DFT results

According to DFT (PBEsol), a thin film exposing the (110) face of FeAl (approximately 8 Å thick, with Rh on the outermost Al sites) has a WF of 4.70 eV.

According to rev-vdW-DF2, an isolated sheet of rhombohedral CrSiTe3 (space group R-3) (1L) has an energy of cleavage of 0.32 J/m².

At the rev-vdW-DF2 level, a sheet of PbSe (space group Cmcm) (2 layers) shows an electron affinity (EA) of 3.56 eV. Measurements on PbSe (Fm-3m) find an electron affinity of 4.2 eV.

At the rVV10 level, tetragonal ordered Hf0.5Zr0.5N (110) (space group P4/mmm) (t_film = 4.5 Å) shows a WF of 3.28 eV.

At the r2SCAN+rVV10 level, Al incorporated on the Sn sublattice (AlSn) in orthorhombic SnSe (space group Pnma) (dopant: Al, 12.5%) shows a total spin magnetic moment of the cell of 1 μB and a maximum spin magnetic moment on a single atom of 0.172 μB.

At the LAK level, a neutral vacancy on the S sublattice (VS) (site 4 of 4) in orthorhombic ordered W0.75Mo0.25S2 (space group Imm2) (24-atom cell, μ_i = μ_i(pure element)) (remark: doubtful: it includes the strain energy of another functional's geometry) shows a defect formation energy of 2.66 eV.

According to r2SCAN meta-GGA, the (110) surface of CsCl-type CsI (space group Pm-3m) (12.7 Å film) (remark: doubtful: it includes the strain energy of another functional's geometry) has a surface energy of 0.13 J/m².

At the PBE+D3(BJ) level, a sheet of InSb3SeTe5 (space group Pm) (1 layer) (remark: doubtful) shows an electron affinity (EA) of 4.60 eV.

At the DFT (PBEsol) level, a neutral Al vacancy in rhombohedral LaAlO3 (space group R-3c) (40-atom cell) shows a mean radial displacement of the defect's first coordination shell (positive outward) of 0.090 Å and a maximum host-atom displacement Δr_max of 0.130 Å.

At the MACE-MPA-0+D3(BJ) (machine-learned potential) level, rhombohedral Cd2HfGeO6 (space group R3) shows an incompressibility of 171 GPa.

According to DFT (PBEsol), rhombohedral Al2O3 (11-20) (space group R3m) (t_film = 7.5 Å) has a calculated band-gap energy of 3.21 eV. In the lab, bulk Al2O3 (α (corundum), R-3c) shows a band gap of 9.0 eV (approximate value).

According to PBE0@PBE, the (0001) surface of beta-Si3N4 (space group P63/m) (5.9 Å film) has an ionization potential (IP) of 7.43 eV.